First-principles data

Q: What does rev-vdW-DF2//r2SCAN+rVV10 give for the reaction O-Ta(OEt)4* + H2O → O-Ta(OH)(OEt)3* + EtOH (co-reactant's ligand exchange; following O-H* + Ta(OEt)5 → O-Ta(OEt)4* + EtOH; the grafted Ta is bonded to one O and one OH of the surface) on OH-terminated α-cristobalite SiO2(101) with 4.9 OH nm⁻² as single silanols (in-plane supercell area of 1.63 nm²) (remark: r2SCAN+rVV10 missed its lab check on barriers)?
A: The barrier height ΔE‡ referenced to the adsorbed reactant state is 0.30 eV, the E(TS) − E(separated reactants) is -0.52 eV and the E(TS) − E(adsorbed products) is 0.02 eV.

Task: estimate the PBEsol on rescaled r2SCAN geometries result for a substrate-free layer, 1.14 nm thick, parallel to the (110) plane of tungsten disilicide in I4/mmm, No. 139 (slab of 5 atomic layers, ordered F adlayer (5.6 atoms/nm²) on the top surface) (remark: functionals differ widely on its moments).
Answer: largest local magnetic moment on any atom 0.00 μ_B

Task: estimate the DD-r2SCAN result for C on O's site next to La on Hf's site in monoclinic HfO2 in P21/c (on the O site with 3 Hf neighbours at a mean 2.08 Å, net spin 0 μB at charge +3 and 1 μB at charge +2) (remark: it has rearranged away from the named sites).
Answer: (+3/+2) defect level above the top of the valence band 3.39 eV and (+3/+2) defect level below the bottom of the conduction band 3.19 eV

Q: What does DD-RSH-CAM give for interstitial Co in HfZrO4 in Cmmm (remark: a lower state may be missing; this method missed its lab check)?
A: The highest stable defect charge state is 3 e and the lowest thermodynamically stable charge state is -1 e.

Task: estimate the HSE06 result for the V_O defect in IGZO in P2/m, No. 10 (Ga and Zn ordered in rows, charge +1, spin 1/2, on the O site with 3 In and 1 Zn at a mean 2.12 Å, about Cs symmetry, nucleus: Ga with 5 O at 1.86 to 2.13 Å, 3.59 Å from the atom with the most spin, mean of 2 alike) (remark: this charge is never the stable one).
Answer: ⁶⁹Ga quadrupole coupling constant 15.0 MHz, η_EFG 0.07, Voronoi atomic spin population ρ 0.005 electrons, s-orbital spin population in the atom's PAW sphere 0.003 electrons, site-projected net spin of p character (PAW sphere) 0.001 electrons and atomic d spin population ρd (PAW sphere) 0.001 electrons

Q: What does r2SCAN+rVV10 with PBEsol's Born charges and ε∞ give for perovskite BaTiO3 with 2 Na for Ba and 1 O vacancy in 8 formula units (lowest arrangement found, stress-free, space group Pm, pseudocubic axes a ≤ b ≤ c, single domain at 0 K and fixed strain) (remark: this method missed its lab check; a very soft mode makes the permittivity uncertain along one axis; the cell is polar, so this may be a frozen ferroelectric's response; its force constants are noisier than usual)?
A: The lowest principal static k-value is 21.5, the principal static dielectric constant ε2 (ε1 ≤ ε2 ≤ ε3) is 62.4 and the largest principal static dielectric constant is 780.

Task: estimate the r²SCAN result for polar orthorhombic (Pca21) ZrO2 (clamped to the polar phase's (101) plane at -3% biaxial strain, in its own lowest orientation) (remark: not checked against measurements).
Answer: energy difference from the polar Pca2_1 film, E − E_film(Pca2_1) 0.0 meV per formula unit

Q: What does HSE06 give for the Se_C defect in 4H-silicon carbide in P63mc, No. 186 (4H polytype, charge +1, spin 1/2, on the hexagonal site of C, about Cs symmetry, nucleus: C with 4 Si at 1.84 to 1.89 Å, 1.84 Å from the atom with the most spin)?
A: The ¹³C isotropic hyperfine parameter a_iso is 49.9 MHz, the dipolar part of the ¹³C hyperfine interaction, (A∥ − A_iso)/2 is 0.94 MHz, the Voronoi atomic spin population ρ is 0.029 electrons, the s-orbital spin population in the atom's PAW sphere is 0.007 electrons and the site-projected net spin of p character (PAW sphere) is 0.002 electrons.

Task: estimate the LAK on r2SCAN geometries result for an In atom (bonded to 5 O; 2.74 Å from the defect) at interstitial H (charge +1; as a hydroxyl; nearest metals Zn at 2.2 Å, Zn at 2.4 Å, Zn at 2.4 Å, Zn at 2.7 Å and In at 2.7 Å) in In-Zn-O in the amorphous phase (In:Zn at. ratio 1:5) (remark: such values missed their lab check, which had only other elements; a learned potential made the glass; includes a lasting rearrangement of the glass).
Answer: ¹¹⁵In NMR quadrupolar coupling parameter C_Q -224 MHz

Task: estimate the LDA result for cubic rocksalt (B1) Al0.75Sc0.25N with magnesium and silicon substituting 8.33% and 8.33% of the cations, respectively (fully relaxed Al28Sc12Si4Mg4N48 supercell, one special quasi-random structure) (remark: the same calculation in r2SCAN+rVV10 missed its lab check).
Answer: E − Ewz 87.1 meV per formula unit

Q: What does RPBE//rev-vdW-DF2 give for decomposition of adsorbed CCHCH2CHCCHCO to adsorbed CHCCHCH2CHC and adsorbed CO on the Pt(111) surface (remark: not checked against measurements)?
A: The surface reaction energy ΔE, each adsorbate in its own cell is -0.31 eV.

Q: What does r²SCAN give for an O atom (bonded to 1 Ga and 3 Zn at 1.83 to 2.04 Å) in amorphous Ga-Zn oxide (Ga:Zn = 2:1) (defect-free, quenched sample 6) (remark: such values missed their lab check; a learned potential made the glass)?
A: The C_Q(¹⁷O) is -2.57 MHz and the quadrupolar asymmetry is 0.59.

Q: What does DD-PBE0 on HSE06 geometries give for the In_Si–S_Si pair in diamond cubic silicon in Fd-3m, No. 227 (charge 0, spin 1/2, about C3v symmetry, nucleus: Si with 4 Si at 2.35 to 2.36 Å, 3.86 Å from the atom with the most spin, mean of 3 alike) (remark: probably depends on the cell's size)?
A: The Voronoi atomic spin population ρ is 0.008 electrons.

Task: estimate the ωB97X-D3(BJ) result for the initial complex formed between Mo(C6H6)(CO)2 and HCl in the gas phase before the oxidative-addition step that yields MoH(C6H6)Cl(CO)2 (multiplicity: singlet).
Answer: interatomic distance R(Cl-H) for the bond cleaved during the reaction 1.28 Å, Mayer bond order (MBO) of the Cl–H bond cleaved during the reaction 0.94, distance between the Mo and Cl atoms that become bonded in the reaction 2.58 Å, Mayer bond order (MBO) of the Mo–Cl bond created during the reaction 0.37, distance between the Mo and H atoms that become bonded in the reaction 3.17 Å and Mayer bond order (MBO) of the Mo–H bond created during the reaction 0.00

Task: estimate the r2SCAN+rVV10 result for fluorinated α-Al2O3(0001), with 15.3 bridging F per nm², after adsorbing 5.8 HF per nm² (1.37 nm² cell) (remark: a rebuilt layer, which a real surface needn't reach; from a provisional projection).
Answer: mean ICOHP of the intact back bonds to F before the modification (lifted surface Al bonded to 3 F of the added atoms) -5.14 eV and mean ICOHP of the intact back bonds to F after the modification (lifted surface Al bonded to 3 F of the added atoms) -5.14 eV

Q: What does PBEsol on r2SCAN geometries give for the Na_i defect in hafnium carbide in Fm-3m, No. 225 (remark: not checked against measurements)?
A: The solution energy of Na relative to bulk Na is 8.98 eV.

Q: What does optB86b-vdW on r2SCAN geometries give for Nb migration by the vacancy mechanism in RhAl in Pm-3m (on Al's site, paired with a vacancy of Al, rich limits set by the pure elements or spontaneous vacancies, ignoring other compounds) (remark: the same calculation in r2SCAN missed its lab check; diffusion in real samples may be far faster)?
A: The Q with thermal equilibrium vacancies (Rh-rich limit) is 2.72 eV and the Q with thermal equilibrium vacancies (Al-rich limit) is 4.45 eV.

Q: What does r2SCAN on HSE06 geometries give for Li on Al's site next to S on N's site in wurtzite AlN in P63mc (charge 0, spin 1/2, about Cs symmetry, nucleus: Al with 4 N at 1.89 to 1.90 Å, 2.82 Å from the atom with the most spin) (remark: the isotropic part lacks core polarization)?
A: The ²⁷Al isotropic hyperfine coupling constant is 6.66 MHz and the ²⁷Al dipolar hyperfine coupling b (A∥ = a_iso + 2b) is 0.38 MHz.

Q: What does r2SCAN on HSE06 geometries give for the Li_Ga–S_O pair in β-gallium oxide in C2/m, No. 12 (charge -1, spin 1/2, on the Ga site with 4 O at a mean 1.84 Å and the O site with 3 Ga at a mean 1.91 Å, about Cs symmetry, nucleus: Ga with 4 O at 1.79 to 1.88 Å, 3.36 Å from the atom with the most spin, mean of 2 alike) (remark: this charge is never the stable one; the isotropic part lacks core polarization; in a test radical the isotropic part was over 25% off the all-electron value)?
A: The isotropic hyperfine parameter a(⁶⁹Ga) is -13.4 MHz and the b(⁶⁹Ga) (axial hf term, A∥ = a + 2b) is 0.39 MHz.

Task: estimate the r2SCAN on r2SCAN+rVV10 geometries result for a Cl atom (bonded to Si, and to Ti of the surface; one of 2 alike) of intact adsorbed SiHCl3 on bare TiO2 anatase (101) surface (adsorbate coverage of 0.86 per nm²) (remark: at best metastable, as a reacted form is lower).
Answer: Cl Bader charge (ground state) -0.73 e, atoms-in-molecules (AIM) charge on Cl with the core vacancy present and its charge counted 0.01 e and core-hole-induced increase in the adsorbate's Bader electron count (overestimates CT) 0.09

Q: What does r2SCAN ΔSCF on r2SCAN+rVV10 geometries give for a C atom (in C8H19N2Ta; bonded to N and 3 C) of the adsorbed product of the step O-H* + O-Ta(NtBu)(NEt2)2* → (O)2Ta(NtBu)(NEt2)* + HNEt2 (earlier: Ta(NtBu)(NEt2)3 binds at O-H and loses NEt2 as HNEt2) on Ta2O5 (amorphous, 4.7 surface OH per nm²) (adsorbate coverage of 0.79 per nm²) (remark: not checked against measurements; one small patch, and a learned potential made the glass; the surface is metastable, as it has a lower form; the product may have lower forms)?
A: The core-level C 1s binding-energy shift (relative to C bonded to N and 3 C in gaseous Ta(NtBu)(NEt2)3) is -0.69 eV, the initial-state part of the C 1s shift (relative to C bonded to N and 3 C in gaseous Ta(NtBu)(NEt2)3) is 0.05 eV and the final-state (screening) part of the C 1s shift (relative to C bonded to N and 3 C in gaseous Ta(NtBu)(NEt2)3) is -0.74 eV.

Q: What does r²SCAN give for an O atom (bonded to 1 In, 1 Ga and 1 Zn; 2.93 Å from the defect) at an O vacancy holding one H (charge +1; as H on metal; the missing O was bonded to 1 In and 2 Zn; nearest metals Zn at 1.9 Å, Zn at 2.0 Å, In at 2.1 Å, In at 3.3 Å and Ga at 3.4 Å) in In-Ga-Zn oxide (amorphous, 3:1:2 metal atomic ratio) (remark: such values missed their lab check; a learned potential made the glass; the sign means little, as η is near 1)?
A: The C_Q(¹⁷O) is 3.91 MHz and the quadrupolar asymmetry is 0.97.

Task: estimate the r²SCAN result for the In_Ga–F_i pair in alpha-gallium nitride (charge -1, Cs symmetry, local vibrational mode: the highest of 7 found about its light atoms, mostly of atoms other than the defect's F) (remark: further local modes may be missing).
Answer: harmonic vibrational wavenumber 831 cm⁻¹ and harmonic LVM frequency for ¹⁵N instead of ¹⁴N at one nitrogen located 2.32 Å from the defect fluorine 807 cm⁻¹

Q: What does r2SCAN on r2SCAN+rVV10 geometries give for a surface Cu atom (bonded to O, and to Cl of the adsorbate; 0.7 Å below the adsorbate-free surface's top heavy atom; Cu-O 1.89 Å, Cu-adsorbate Cl 2.24 Å) beside reacted SiCl4 (split into Cl3Si (on Cu and O) and Cl (on Cu)) on bare Cu2O(111) (coverage 0.81 per nm²) (remark: another termination may be more stable; the surface is metastable, as it has a lower form; includes a rearrangement of the slab; other products may be lower)?
A: The Cu Bader charge (ground state) is 0.49 e and the atoms-in-molecules (AIM) charge on Cu with the core vacancy present and its charge counted is 1.04 e.